formula  case  theory  remark  harmonic vibrational frequency of the O-H stretch [cm⁻¹]  d_O-H [Å]  Bader charge of the hydrogen atom [e]
interstitial hydrogen in amorphous indium silicon zinc oxide (In:Si:Zn = 3:1:2)  q = -1, O–H configuration, O bonds to Zn/In/Zn of 2.01/2.18/2.21 Å, second-shortest H–O distance 1.53 Å  r²SCAN  a learned potential made the glass; this method's wavenumbers just missed their lab check  2593  1.023  0.62
interstitial H in amorphous In-Sn-Zn oxide (In:Sn:Zn = 1:1:1)  charge +1, as a hydroxyl whose O is bonded to Zn at 1.92 Å, In at 2.07 Å, In at 2.58 Å, with the next O 1.58 Å from H  r²SCAN  a learned potential made the glass; this method's wavenumbers just missed their lab check  2975  1.002  0.63
interstitial H in amorphous In-W-Zn oxide (In:W:Zn = 3:1:2)  charge -1, as a hydroxyl whose O is bonded to W at 2.15 Å, In at 2.19 Å, with the next O 2.1 Å from H  r²SCAN  a learned potential made the glass; this method's wavenumbers just missed their lab check  3567  0.975  0.60
interstitial H in amorphous In-Sn oxide (In:Sn = 1:1)  charge -1, as a hydroxyl whose O is bonded to Sn at 2.04 Å, In at 2.13 Å, with the next O 1.57 Å from H  r²SCAN  a learned potential made the glass; this method's wavenumbers just missed their lab check  2979  1.002  0.64